Computed values

Q: What does transition-state theory on r2SCAN+rVV10 give for the reaction [C2F3O2]* + HfCp(NMe2)3 → NMe2* + [C2F3O2]Hf(C5H5)(NMe2)2 (HfCp(NMe2)3 = (cyclopentadienyl)tris(dimethylamido)hafnium) at a full inhibitor layer of CF3COOH (bound by CF3COOH + NH2* → C2O2F3* + NH3; 3.4 per nm²), less one molecule per cell, on amorphous Si₃N₄, surface groups: 4.3 NH₂/nm² + 4.3 NH/nm² (1.16 nm² cell, gas at 10 Pa) (remark: not checked against measurements; a higher saddle may lie on the way; an unconfirmed saddle; its edge-sharing tetrahedra may be unusually reactive; one patch of a glass that a learned potential made; the slab has a lower form; with estimated vibrations)?
A: The log10 of the net rate per site in s⁻¹ at 150 °C, ignoring competing reactions is -34.7, the log10 of the net rate per site in s⁻¹ at 250 °C, ignoring competing reactions is -29.3 and the log10 of the net rate per site in s⁻¹ at 350 °C, ignoring competing reactions is -25.6.

Task: estimate the transition-state theory on rev-vdW-DF2//r2SCAN+rVV10 result for the reaction aniline → NHPh* + H* (by N-H scission, opening one of the surface's Si-O bonds) on α-cristobalite SiO2(101) with 4.9 Cl per nm² (1.63 nm² cell, gas at 10 Pa) (remark: this method missed its lab check on sticking probabilities; the product can fall back, so it assumes a further step that takes 1 s; with estimated vibrations).
Answer: log10 of the net rate per site in s⁻¹ at 150 °C, ignoring competing reactions -23.8, log10 of the net rate per site in s⁻¹ at 250 °C, ignoring competing reactions -22.0, log10 of the net rate per site in s⁻¹ at 350 °C, ignoring competing reactions -20.8 and log10 of the net rate per site in s⁻¹ at 450 °C, ignoring competing reactions -19.9

Task: estimate the transition-state theory on rev-vdW-DF2//r2SCAN+rVV10 result for the reaction Hf(NMe2)4 → C8H23HfN4* + H* (by C-H scission; Hf(NMe2)4 = tetrakis(dimethylamido)hafnium) at a full inhibitor layer of butanethiol (bound by BuSH → C4H9S* + ½ H2; 5.7 per nm²), less one molecule per cell, on bare (0001) face of ruthenium (1.57 nm² cell, gas at 10 Pa) (remark: not checked against measurements; a product has no bond to the surface, and might desorb; an unconfirmed saddle; assumes that the H is carried off; with estimated vibrations).
Answer: log10 of the net rate per site in s⁻¹ at 150 °C, ignoring competing reactions -27.2, log10 of the net rate per site in s⁻¹ at 250 °C, ignoring competing reactions -23.3 and log10 of the net rate per site in s⁻¹ at 350 °C, ignoring competing reactions -20.6

Task: estimate the transition-state theory on r2SCAN+rVV10 result for the reaction [C2H3O2]* + MoCp2H2 → H* + [C2H3O2]MoH(C5H5)2* (MoCp2H2 = bis(cyclopentadienyl)dihydridomolybdenum) at a full inhibitor layer of acetic acid (bound by AcOH → C2H3O2* + ½ H2; 5.6 per nm²), less one molecule per cell, on clean (100) surface of TiN (1.78 nm² cell, gas at 10 Pa) (remark: not checked against measurements; a spectator ligand has slipped on or left its metal; from a constrained structure, not a true saddle; the constraint may raise the top; the product can fall back, so it assumes a further step that takes 1 s; with estimated vibrations).
Answer: log10 of the net rate per site in s⁻¹ at 150 °C, ignoring competing reactions -31.1, log10 of the net rate per site in s⁻¹ at 250 °C, ignoring competing reactions -27.5 and log10 of the net rate per site in s⁻¹ at 350 °C, ignoring competing reactions -25.3

Task: estimate the transition-state theory on ωB97M-V//r2SCAN+rVV10 result for the reaction C2H5O* + H2O → EtOH + OH* at a full inhibitor layer of ethanol (bound by EtOH + OH* → C2H5O* + H2O; 4.1 per nm²) on amorphous TiO2 with 4.1 OH per nm² (1.46 nm² cell, gas at 10 Pa) (remark: r2SCAN+rVV10 missed its lab check on layers' densities and losses; one patch of a glass that a learned potential made; the loss may only thin the layer).
Answer: log10 of the net rate per site in s⁻¹ at 150 °C, ignoring competing reactions 0.2, log10 of the net rate per site in s⁻¹ at 250 °C, ignoring competing reactions 0.3, log10 of the net rate per site in s⁻¹ at 350 °C, ignoring competing reactions 0.3 and log10 of the net rate per site in s⁻¹ at 450 °C, ignoring competing reactions 0.4

Q: What does transition-state theory on optB88-vdW//r2SCAN+rVV10 give for the reaction HfCl4 → HfCl3* + Cl* at a full inhibitor layer of (dimethylamino)dimethyl(octyl)silane (bound by SiMe2(nOct)(NMe2) → SiC11H26N* + CH3*; 1.3 per nm²) on bare (110) face of tungsten (1.48 nm² cell, gas at 10 Pa) (remark: not checked against measurements; from a constrained structure, not a true saddle; the product can fall back, so it assumes a further step that takes 1 s; the top may be a constrained point on the way into the layer; with estimated vibrations)?
A: The log10 of the net rate per site in s⁻¹ at 150 °C, ignoring competing reactions is -0.2, the log10 of the net rate per site in s⁻¹ at 250 °C, ignoring competing reactions is -1.2 and the log10 of the net rate per site in s⁻¹ at 350 °C, ignoring competing reactions is -3.2.

Task: estimate the transition-state theory on HSE06-D3(BJ)//r2SCAN+rVV10 result for the reaction [CHO2]* + Mo(CO)6 → [CHO2]Mo(CO)5* + CO at a full inhibitor layer of HCOOH (bound by HCOOH + OH* → CHO2* + H2O; 4.5 per nm²) on amorphous Al2O3 with 7.2 OH per nm² (1.11 nm² cell, gas at 10 Pa) (remark: not checked against measurements; one patch of a glass that a learned potential made; the slab has a lower form; with estimated vibrations).
Answer: log10 of the net rate per site in s⁻¹ at 150 °C, ignoring competing reactions -9.3, log10 of the net rate per site in s⁻¹ at 250 °C, ignoring competing reactions -7.5 and log10 of the net rate per site in s⁻¹ at 350 °C, ignoring competing reactions -6.3

Task: estimate the transition-state theory on rev-vdW-DF2//r2SCAN+rVV10 result for the reaction C5H7O2* + NH3 → Hacac + NH2* at a full inhibitor layer of acetylacetone (enol) (bound by Hacac → C5H7O2* + ½ H2; 2.7 per nm²) on bare Cu(111) (1.48 nm² cell, gas at 10 Pa) (remark: r2SCAN+rVV10 missed its lab check on layers' densities and losses; includes a rearrangement of the surface; other bonds change too).
Answer: log10 of the net rate per site in s⁻¹ at 150 °C, ignoring competing reactions -2.3, log10 of the net rate per site in s⁻¹ at 250 °C, ignoring competing reactions -1.7, log10 of the net rate per site in s⁻¹ at 350 °C, ignoring competing reactions -1.3 and log10 of the net rate per site in s⁻¹ at 450 °C, ignoring competing reactions -0.9